Computed values

[r2SCAN+U+rVV10] CsSrMn2I8 (P-3): average net Bader charge per Cs atom = 0.86 e, average net Bader charge per Sr atom = 1.54 e, average net Bader charge per Mn atom = 1.16 e, average net Bader charge per I atom = -0.59 e
[DFT (r2SCAN)] Mg9InAl2 (P4/mmm): average net Bader charge per Mg atom = 1.19 e, average net Bader charge per In atom = -3.16 e, average net Bader charge per Al atom = -3.79 e
[DFT (r2SCAN)] CeFeSi2 (P-1, No. 2): average net Bader charge per Ce atom = 1.43 e, average net Bader charge per Fe atom = -0.45 e, average net Bader charge per Si atom = -0.49 e
[DFT (r2SCAN)] Ca3Cm2Sb3O14 (P-1): average net Bader charge per Ca atom = 1.62 e, mean net atomic charge of curium from Bader analysis = 2.26 e, average net Bader charge per Sb atom = 3.09 e, average net Bader charge per O atom = -1.33 e
[DFT (r2SCAN)] Ag3Bi3AlS8 (R-3m, No. 166): average net Bader charge per Ag atom = 0.53 e, average net Bader charge per Bi atom = 1.33 e, average net Bader charge per Al atom = 2.33 e, average net Bader charge per S atom = -0.99 e
[DFT (r2SCAN)] Rb3Ag2ZnF9 (P-3m1, No. 164): average net Bader charge per Rb atom = 0.91 e, average net Bader charge per Ag atom = 1.21 e, average net Bader charge per Zn atom = 1.54 e, average net Bader charge per F atom = -0.74 e
[DFT (r2SCAN)] WFe2Ir (P4/mmm, No. 123): average net Bader charge per W atom = 0.68 e, average net Bader charge per Fe atom = 0.25 e, average net Bader charge per Ir atom = -1.19 e
[DFT (r2SCAN)] FeIr6Ga (P4/mmm, No. 123): average net Bader charge per Fe atom = 0.93 e, average net Bader charge per Ir atom = -0.32 e, average net Bader charge per Ga atom = 0.98 e
[DFT (r2SCAN)] MgZn2Ga8 (C2/m, No. 12): average net Bader charge per Mg atom = 1.58 e, average net Bader charge per Zn atom = 0.04 e, average net Bader charge per Ga atom = -0.21 e
[r2SCAN+rVV10] CuBr3 (P-1, No. 2): average net Bader charge per Cu atom = 0.78 e, average net Bader charge per Br atom = -0.26 e
[r2SCAN+rVV10] Ba2In2Sb3 (C2/m, No. 12): average net Bader charge per Ba atom = 1.30 e, average net Bader charge per In atom = 0.29 e, average net Bader charge per Sb atom = -1.06 e
[DFT (r2SCAN)] La5Au4Zn (P4/mmm, No. 123): average net Bader charge per La atom = 1.42 e, average net Bader charge per Au atom = -1.50 e, average net Bader charge per Zn atom = -1.11 e